Simulation summary

rhombohedral W6Co6Si (space group R-3m, No. 166) (double counting: fixed, bands: r2scan, kelvin: 600) was studied in r²SCAN+DMFT at 600 K with a fixed double counting, paramagnetic, where its paramagnetic DMFT band gap equals 0.0 eV, its DMFT mass renormalization equals 1.20, its γ_DMFT per f.u. equals 21.9 mJ/(mol K²), its maximum single-axis long-lived local moment of the paramagnetic phase from DMFT equals 0.10 Bohr magnetons and its largest DMFT instantaneous on-site magnetic moment (z component) equals 1.42 Bohr magnetons.
Within r2SCAN, NdCrAsO (space group P4/nmm) is found to have a formation enthalpy of -1.96 eV per atom.
Within r²SCAN+U, monoclinic ScTi3O6 (space group P21/m, No. 11) is found to have a magnetic moment of 0.00 μB per atom.
Within r²SCAN+U, monoclinic Li2FeO3 (space group C2/m, No. 12) is found to have a volumetric mass density of 3.80 g/cc and an energy above the lowest-energy combination of other phases of 1 meV atom⁻¹.
Li2Y2FeS5 (space group P3m1) was studied in r2SCAN, where its volumetric mass density equals 3.34 g/cc, its energy above the lowest-energy combination of other phases equals 41 meV atom⁻¹ and its cohesive energy E_c equals 4.85 eV per atom.
tetragonal Lu2MgZrN4 (space group I4/mmm, No. 139) was studied in r2SCAN, where its rigidity modulus equals 147 GPa and its Young's modulus E equals 350 GPa.
Within r2SCAN, monoclinic InRhTiO5 (space group P21/c, No. 14) is found to have a formation enthalpy of -2.08 eV per atom.
Within r2SCAN, the (010) surface of LaNdCo3 (space group Cmc21) is found to have a work function φ of 2.66 eV.
cubic LaTi4Sb12 (space group Im-3, No. 204) was studied in r2SCAN (remark: the magnetic order is undecided), where its largest atomic magnetic moment equals 0.17 Bohr magnetons, its volume magnetization μ_0M equals 0.02 T, its unsigned degree of spin polarisation at E_F equals 27 % and its min(E_non-FM) − E_FM equals 1 meV per magnetic atom.
Within r2SCAN, tetragonal Bi2O3 (space group P42, No. 77) is found to have a volumetric mass density of 6.86 g/cc, an energy above the lowest-energy combination of other phases of 108 meV atom⁻¹ and a cohesive energy E_c of 3.79 eV per atom. Measurements on Bi2O3 (P21/c) find a cohesive energy of 1735.6 kJ/mol (298 K, enthalpy of atomisation at 298.15 K). Measurements on Bi2O3 (α (bismite), P21/c) find a density of 9.371 g/cm³ (298 K, X-ray density).
monoclinic RbKAg4Te3 (space group C2/m, No. 12) was studied in r²SCAN+rVV10, where its magnetic moment equals 0.00 μB per atom.
Sr2LaSbO6 (space group P21/c) was studied in r2SCAN, where its magnetic moment equals 0.00 μB per atom.
cubic Ti6Mn23 (space group Fm-3m, No. 225) was studied in r2SCAN, where its cell volume per atom equals 14.4 Å3/atom.
monoclinic PdAs4 (space group P21/c, No. 14) was studied in r2SCAN, where its formation enthalpy equals -0.16 eV per atom.
orthorhombic Ca2PdAs (space group Amm2, No. 38) was studied in r2SCAN (remark: the magnetic order is undecided), where its magnetic moment equals 0.11 μB per atom.
Within r2SCAN, hexagonal Ti2GeN (space group P63/mmc, No. 194) is found to have a magnetic moment of 0.00 μB per atom.